HISS run on Ca8Rh (space group Fm-3m) finished: mean atomic volume = 41 Å^3/atom